Calculated properties

gaseous AsH2(NEtMe), name: (ethylmethylamino)arsine / binary-encounter-Bethe (BEB) theory on Hartree-Fock orbitals with an ωB97M-V threshold (remark: this method missed its lab check) / peak total electron-impact ionization cross section 15.0 Å²
gaseous IO, name: iodine monoxide / binary-encounter-Bethe (BEB) theory on G0W0 levels//ωB97X-D3(BJ) (remark: this method missed its lab check) / peak total electron-impact ionization cross section 6.41 Å²
gaseous MeOCH2CH2OMe, name: 1,2-dimethoxyethane / binary-encounter-Bethe (BEB) theory on G0W0 levels//ωB97X-D3(BJ) (remark: this method missed its lab check) / peak total electron-impact ionization cross section 15.0 Å²
gaseous CuCp(PMe3), name: (cyclopentadienyl)(trimethylphosphine)copper / binary-encounter-Bethe (BEB) theory on G0W0 levels//ωB97X-D3(BJ) (remark: not checked against measurements) / peak total electron-impact ionization cross section 29.5 Å² / electron energy at the peak of the ionization cross section 78 eV
gaseous SiH(vinyl), name: hydrido(vinyl)silicon / binary-encounter-Bethe (BEB) theory on Hartree-Fock orbitals with an ωB97M-V threshold (remark: this method missed its lab check) / peak total electron-impact ionization cross section 9.10 Å²
gaseous HfCl2I, name: dichloroiodohafnium / binary-encounter-Bethe (BEB) theory on G0W0 levels//ωB97X-D3(BJ) (remark: not checked against measurements) / peak total electron-impact ionization cross section 16.6 Å² / electron energy at the peak of the ionization cross section 62 eV
gaseous Sb2, name: diantimony / binary-encounter-Bethe (BEB) theory on Hartree-Fock orbitals with an ωB97M-V threshold (remark: this method missed its lab check) / peak total electron-impact ionization cross section 11.4 Å²
gaseous SiMe(OH)2, name: dihydroxo(methyl)silicon / binary-encounter-Bethe (BEB) theory on G0W0 levels//ωB97X-D3(BJ) (remark: this method missed its lab check) / peak total electron-impact ionization cross section 10.3 Å²
gaseous GeCl2(CO), name: carbonyldichlorogermanium / binary-encounter-Bethe (BEB) theory on Hartree-Fock orbitals with an ωB97M-V threshold (remark: this method missed its lab check) / peak total electron-impact ionization cross section 12.0 Å²
gaseous B(tBu)Cl2, name: (tert-butyl)dichloroborane / binary-encounter-Bethe (BEB) theory on G0W0 levels//ωB97X-D3(BJ) (remark: this method missed its lab check) / peak total electron-impact ionization cross section 20.1 Å²
gaseous Sn(CF3), name: (trifluoromethyl)tin / binary-encounter-Bethe (BEB) theory on G0W0 levels//ωB97X-D3(BJ) (remark: this method missed its lab check) / peak total electron-impact ionization cross section 9.16 Å²
gaseous Al(NEt2)2, name: bis(diethylamido)aluminium / binary-encounter-Bethe (BEB) theory on Hartree-Fock orbitals with an ωB97M-V threshold (remark: this method missed its lab check) / peak total electron-impact ionization cross section 28.8 Å²
gaseous FeF2(CO)4, name: tetracarbonyldifluoroiron / binary-encounter-Bethe (BEB) theory on G0W0 levels//ωB97X-D3(BJ) (remark: not checked against measurements; a ground state's spin is unsure) / peak total electron-impact ionization cross section 18.0 Å² / electron energy at the peak of the ionization cross section 104 eV
gaseous SiH2F(NsBu2), name: (di-sec-butylamino)fluorosilane / binary-encounter-Bethe (BEB) theory on G0W0 levels//ωB97X-D3(BJ) (remark: this method missed its lab check) / peak total electron-impact ionization cross section 29.9 Å²
gaseous InMe(tBu), name: (tert-butyl)(methyl)indium / binary-encounter-Bethe (BEB) theory on G0W0 levels//ωB97X-D3(BJ) (remark: this method missed its lab check) / peak total electron-impact ionization cross section 20.6 Å²
gaseous GaMe2(NC4H8), name: dimethyl(pyrrolidino)gallium / binary-encounter-Bethe (BEB) theory on G0W0 levels//ωB97X-D3(BJ) (remark: this method missed its lab check) / peak total electron-impact ionization cross section 23.4 Å²
gaseous In(OAc)3, name: tris(acetato)indium / binary-encounter-Bethe (BEB) theory on Hartree-Fock orbitals with an ωB97M-V threshold (remark: this method missed its lab check) / peak total electron-impact ionization cross section 23.3 Å²
gaseous HfCl2(OMe)2, name: dichlorodimethoxohafnium / binary-encounter-Bethe (BEB) theory on G0W0 levels//ωB97X-D3(BJ) (remark: not checked against measurements) / peak total electron-impact ionization cross section 20.4 Å² / electron energy at the peak of the ionization cross section 76 eV
gaseous RuF, name: ruthenium monofluoride / binary-encounter-Bethe (BEB) theory on G0W0 levels//ωB97X-D3(BJ) (remark: not checked against measurements) / peak total electron-impact ionization cross section 8.51 Å² / electron energy at the peak of the ionization cross section 82 eV